{"compound": "initially clean ZrN(100) with 7.2 nm⁻² of N replaced, each by 3 F", "system": "surface unit cell of 0.84 nm²", "method": "r2SCAN+rVV10", "remark": "a rebuilt layer, which a real surface needn't reach", "number of back bonds broken in the simulation cell": 3}
{"compound": "N/Ru(10-10) with 2.2 N atoms nm⁻² adsorbed on the originally clean surface", "system": "surface unit cell of 0.92 nm²", "method": "r2SCAN+rVV10", "remark": "r2SCAN+rVV10's magnetism here may be an artefact", "number of back bonds broken in the simulation cell": 0}
{"compound": "initially bare NiSi(010), in the setting Pnma, whose b is the shortest axis, after adsorbing 14.2 Br per nm²", "system": "1.13 nm² cell", "method": "r2SCAN+rVV10", "remark": "a rebuilt layer, which a real surface needn't reach; the starting surface has a lower form", "number of back bonds broken in the simulation cell": 15}
{"compound": "diamond(100)-(2×1) surface with H on both atoms of every dimer, one each, following adsorption of 4.0 HCl per nm²", "system": "surface unit cell of 1.01 nm²", "method": "r2SCAN+rVV10", "remark": "a rebuilt layer, which a real surface needn't reach", "number of back bonds broken in the simulation cell": 1}
{"compound": "F/Ag(111) with 3.5 F atoms nm⁻² adsorbed on the originally clean surface", "system": "surface unit cell of 0.86 nm²", "method": "r2SCAN+rVV10", "number of back bonds broken in the simulation cell": 0}